CoS2 in Pa-3, neutral N interstitial, 24-atom cell | DFT-PBEsol | density of states within about 0.4 eV of the Fermi level 0.653 states/eV per atom | net spin moment of the cell 0.000 μB | largest spin moment on one atom 0.000 μB
hexagonal InS in P6_3/mmc, freestanding sheet, 3 monolayers | DFT-PBEsol | hole mass (harmonic mean over directions) 3.556 m_e
rhombohedral CoCuSi4 (11-20) in R-3m, 3.9 Å slab | DFT-PBEsol | mean distance to the nearest neighbour 2.314 Å | distance between the film's outermost nuclei 2.310 Å | shortest distance between two atoms 2.290 Å
monoclinic MgGeO3 in C2/m, neutral Ge_Mg, 30-atom simulation cell, with respect to the elemental phases | MACE-MPA-0 (machine-learned potential) | formation energy 4.1 eV
monoclinic TlInP2S7 in C2, neutral V_S (site 2 of 4), supercell of 33 atoms | DFT-PBE | largest shift of a host atom 1.061 Å
SnGe3I8 in R-3m | rVV10 | lattice constant a 8.684 Å | lattice constant c 20.84 Å | density 4.949 g/cm³ | mean distance to the nearest neighbour 3.070 Å | mean spacing of the layers 6.945 Å
orthorhombic ordered Hf0.5Ti0.5Si in Pmc2_1, vanadium atom occupying a titanium lattice site, 1 in every 8 substituted | r2SCAN+rVV10 (remark: doubtful: it includes the strain energy of another functional's geometry) | substitution energy 1.1 eV
monoclinic ordered Ga0.25Al0.75N in Pm, Zn_Al (site 2 of 6), 1 in every 12 substituted | DFT-PBEsol | lattice constant a 5.055 Å | lattice constant b 3.129 Å | lattice constant c 10.90 Å | mean distance from the doped site to its 4 nearest neighbours 2.000 Å | change in volume per atom 0.842 %